## clean tungsten (110) surface, reaction HfCp(NMe2)3 → Hf(C5H5)(NMe2)2* + NMe2* (HfCp(NMe2)3 = (cyclopentadienyl)tris(dimethylamido)hafnium) at a full inhibitor layer of trimethylamine (bound by NMe3 → C3H8N* + ½ H2; 3.4 per nm²), less one molecule per cell,, at a gas pressure of 10 Pa, in a 1.48 nm² simulation cell
transition-state theory on r²SCAN+rVV10 results
remark: not checked against measurements; from a constrained structure, not a true saddle; the final products' energy is unknown; the inhibitors move aside, over an unknown barrier; with estimated vibrations
log10 of the net rate per site in s⁻¹, ignoring competing reactions (150 °C): -33.7
log10 of the net rate per site in s⁻¹, ignoring competing reactions (250 °C): -28.6
log10 of the net rate per site in s⁻¹, ignoring competing reactions (350 °C): -25.1

## clean copper (111) surface, reaction C5HF6O2* + H2 → Hhfac + H* at a full inhibitor layer of hexafluoroacetylacetone (enol) (bound by Hhfac → C5HO2F6* + ½ H2; 2.7 per nm²), at a gas pressure of 10 Pa, in a 1.48 nm² simulation cell
transition-state theory on r²SCAN+rVV10 results
remark: this method missed its lab check on layers' densities and losses; a lower path may exist
log10 of the net rate per site in s⁻¹, ignoring competing reactions (150 °C): -4.4
log10 of the net rate per site in s⁻¹, ignoring competing reactions (250 °C): -3.1
log10 of the net rate per site in s⁻¹, ignoring competing reactions (350 °C): -2.2
log10 of the net rate per site in s⁻¹, ignoring competing reactions (450 °C): -1.5

## a-HfO2 with an OH site density of 6.7 sites/nm², reaction C3H9OSi* + H2O → C3H10OSi + OH* at a full inhibitor layer of hexamethyldisilazane (bound by SiMe3(NHSiMe3) + H* → SiC3H9* + SiC3H11N; 2.5 per nm²), at a gas pressure of 10 Pa, in a 1.19 nm² simulation cell
transition-state theory on optB88-vdW//r²SCAN+rVV10 results
remark: r2SCAN+rVV10 missed its lab check on layers' densities and losses; one patch of a glass that a learned potential made
log10 of the net rate per site in s⁻¹, ignoring competing reactions (150 °C): -0.8
log10 of the net rate per site in s⁻¹, ignoring competing reactions (250 °C): -0.5
log10 of the net rate per site in s⁻¹, ignoring competing reactions (350 °C): -0.4
log10 of the net rate per site in s⁻¹, ignoring competing reactions (450 °C): -0.2

## methylated amorphous SiO2 with 2.8 Si-CH3/nm² and 1.4 OH/nm² (model of SiOCH), reaction O-H* + HfI4 → O-HfI3* + HI, at a gas pressure of 10 Pa, in a 1.45 nm² simulation cell
transition-state theory on rev-vdW-DF2//r²SCAN+rVV10 results
remark: this method missed its lab check on sticking probabilities; one patch of a glass that a learned potential made; the slab may have a lower form
log10 of the net rate per site in s⁻¹, ignoring competing reactions (150 °C): 2.9
log10 of the net rate per site in s⁻¹, ignoring competing reactions (250 °C): 2.0
log10 of the net rate per site in s⁻¹, ignoring competing reactions (350 °C): 1.5
log10 of the net rate per site in s⁻¹, ignoring competing reactions (450 °C): 1.1

## bare amorphous Al2O3 surface, reaction Ru(EtCp)2 → Ru(EtCp)* + EtCp* (Ru(EtCp)2 = bis(ethylcyclopentadienyl)ruthenium), at a gas pressure of 10 Pa, in a 1.11 nm² simulation cell
transition-state theory on rev-vdW-DF2//r²SCAN+rVV10 results
remark: this method missed its lab check on sticking probabilities; includes a rearrangement of the surface; one patch of a glass that a learned potential made; the product can fall back, so it assumes a further step that takes 1 s; the saddle covers only part of the step
log10 of the net rate per site in s⁻¹, ignoring competing reactions (150 °C): -20.4
log10 of the net rate per site in s⁻¹, ignoring competing reactions (250 °C): -17.0
log10 of the net rate per site in s⁻¹, ignoring competing reactions (350 °C): -16.4
log10 of the net rate per site in s⁻¹, ignoring competing reactions (450 °C): -16.0

## a-Ta2O5 with an OH site density of 4.7 sites/nm², reaction O-H* + HfCp(OMe)3 → O-Hf(C5H5)(OMe)2* + MeOH (HfCp(OMe)3 = (cyclopentadienyl)trimethoxohafnium), at a gas pressure of 10 Pa, in a 1.27 nm² simulation cell
transition-state theory on optB88-vdW//r²SCAN+rVV10 results
remark: r2SCAN+rVV10 missed its lab check on sticking probabilities; includes a rearrangement of the surface; one patch of a glass that a learned potential made; the slab has a lower form; with estimated vibrations
log10 of the net rate per site in s⁻¹, ignoring competing reactions (150 °C): 4.1
log10 of the net rate per site in s⁻¹, ignoring competing reactions (250 °C): 4.1
log10 of the net rate per site in s⁻¹, ignoring competing reactions (350 °C): 4.1
log10 of the net rate per site in s⁻¹, ignoring competing reactions (450 °C): 4.0

## clean ruthenium (0001) surface, reaction SiMe3Cl → C3H8ClSi* + H* (by C-H scission; SiMe3Cl = chlorotrimethylsilane), at a gas pressure of 10 Pa, in a 1.01 nm² simulation cell
transition-state theory on optB88-vdW//r²SCAN+rVV10 results
remark: r2SCAN+rVV10 missed its lab check on sticking probabilities; assumes that the H is carried off
log10 of the net rate per site in s⁻¹, ignoring competing reactions (150 °C): 2.0
log10 of the net rate per site in s⁻¹, ignoring competing reactions (250 °C): 1.7
log10 of the net rate per site in s⁻¹, ignoring competing reactions (350 °C): 1.6
log10 of the net rate per site in s⁻¹, ignoring competing reactions (450 °C): 1.5

## a-WO3 surface (4.1 OH nm⁻²) representing the native oxide of tungsten, reaction O-H* + HfCp(NMe2)3 → O-Hf(C5H5)(NMe2)2* + HNMe2 (HfCp(NMe2)3 = (cyclopentadienyl)tris(dimethylamido)hafnium), at a gas pressure of 10 Pa, in a 1.46 nm² simulation cell
transition-state theory on r²SCAN+rVV10 results
remark: this method missed its lab check on sticking probabilities; an upper limit; no saddle was found; one patch of a glass that a learned potential made
log10 of the net rate per site in s⁻¹, ignoring competing reactions (150 °C): 4.1
log10 of the net rate per site in s⁻¹, ignoring competing reactions (250 °C): 4.1
log10 of the net rate per site in s⁻¹, ignoring competing reactions (350 °C): 4.0
log10 of the net rate per site in s⁻¹, ignoring competing reactions (450 °C): 4.0

## (110)-oriented silicon terminated with one hydrogen per topmost surface atom, reaction Si-H* + SiH3Cl → Si-SiH2Cl* + H2, at a gas pressure of 10 Pa, in a 1.25 nm² simulation cell
transition-state theory on optB88-vdW//r²SCAN+rVV10 results
remark: r2SCAN+rVV10 missed its lab check on sticking probabilities; with estimated vibrations
log10 of the net rate per site in s⁻¹, ignoring competing reactions (150 °C): -22.4
log10 of the net rate per site in s⁻¹, ignoring competing reactions (250 °C): -17.9
log10 of the net rate per site in s⁻¹, ignoring competing reactions (350 °C): -14.8
log10 of the net rate per site in s⁻¹, ignoring competing reactions (450 °C): -12.5

## β-phase Si3N4(0001) covered by 6.0 OH and 6.0 NH per nm², reaction O-H* + Mo(cht)(CO)3 → O-Mo(CO)3(cht·H)* (Mo(cht)(CO)3 = tricarbonyl(cycloheptatriene)molybdenum), at a gas pressure of 10 Pa, in a 1.50 nm² simulation cell
transition-state theory on ωB97M-V//r²SCAN+rVV10 results
remark: r2SCAN+rVV10 missed its lab check on sticking probabilities; the product can fall back, so it assumes a further step that takes 1 s; the slab has a lower form; with estimated vibrations
log10 of the net rate per site in s⁻¹, ignoring competing reactions (150 °C): -9.8
log10 of the net rate per site in s⁻¹, ignoring competing reactions (250 °C): -8.7
log10 of the net rate per site in s⁻¹, ignoring competing reactions (350 °C): -9.5
log10 of the net rate per site in s⁻¹, ignoring competing reactions (450 °C): -10.4

## 4H-SiC(0001) with 1 ML of H (one atop each surface Si), reaction Si-H* + RuCp2 → Si-Ru(C5H5)* + CpH (RuCp2 = bis(cyclopentadienyl)ruthenium), at a gas pressure of 10 Pa, in a 0.98 nm² simulation cell
transition-state theory on optB88-vdW//r²SCAN+rVV10 results
remark: r2SCAN+rVV10 missed its lab check on sticking probabilities; a higher saddle may lie on the way; on the hexagonally stacked one of this polytype's two terraces
log10 of the net rate per site in s⁻¹, ignoring competing reactions (150 °C): -28.8
log10 of the net rate per site in s⁻¹, ignoring competing reactions (250 °C): -23.1
log10 of the net rate per site in s⁻¹, ignoring competing reactions (350 °C): -19.3
log10 of the net rate per site in s⁻¹, ignoring competing reactions (450 °C): -16.4

## a-TiO2 with an OH site density of 4.1 sites/nm², reaction MoCl5 → MoCl4* + Cl* at a full inhibitor layer of ethanol (bound by EtOH + OH* → C2H5O* + H2O; 4.1 per nm²), less one molecule per cell,, at a gas pressure of 10 Pa, in a 1.46 nm² simulation cell
transition-state theory on HSE06-D3(BJ)//r²SCAN+rVV10 results
remark: not checked against measurements; from a constrained structure, not a true saddle; one patch of a glass that a learned potential made; the constraint may raise the top; the product can fall back, so it assumes a further step that takes 1 s; with estimated vibrations
log10 of the net rate per site in s⁻¹, ignoring competing reactions (250 °C): 4.1
log10 of the net rate per site in s⁻¹, ignoring competing reactions (400 °C): 2.1
log10 of the net rate per site in s⁻¹, ignoring competing reactions (550 °C): -0.8